compound; symmetry; system; method; computed bandgap energy [eV]
Ba2Bi3SbO8; Cm, monoclinic; -; HSE06+D3(BJ); 3.72
Sc2MoGa5; I4mm; (100) surface, 15.3 Å film; HSE06 hybrid DFT; 0.00
LaAlGe2; -; film with its surfaces parallel to the (001) planes, about 7 Å thick, orientation given in the ordered crystal's axes, with tin in place of the outermost aluminum; HSE12s+SOC; 0.00
SrZn2; P6_3/mmc, hexagonal; -; GAM; 0.00
BaVS3; Cmc21; (010) surface, 22.8 Å film; HSEsol; 0.00
BaSr2Ag3O6; C2/m; -; r²SCAN+rVV10; 0.00
Zr3Sc5Pb8; Cm, monoclinic; -; SCAN; 0.00
RbBrF6; R-3m, rhombohedral; -; vdW-DF; 4.10
V8O; P42/mnm; -; HSE06 hybrid DFT; 0.00
CaZnP(100) surface; C2/m, monoclinic; film thickness 9.6 Å; HSEsol; 0.00
BaPtGa; P4/nmm, tetragonal; -; HSE06 hybrid DFT; 0.00
PdSnS4; P2/m, monoclinic; -; MS-B86bl; 0.82
ZrSe; Cmcm, orthorhombic; -; DFT (PBEsol); 0.00
CrIr3Ru2; Amm2, orthorhombic; -; v2-sregTM; 0.00
Cs2MnBr6; Fm-3m, cubic; -; HSE06 hybrid DFT; 1.23
Rb2ZrBr6; -; (111) film, about 12 Å thick (on the ordered crystal's own axes), with Tl for the outermost Rb; HSE06 hybrid DFT; 3.86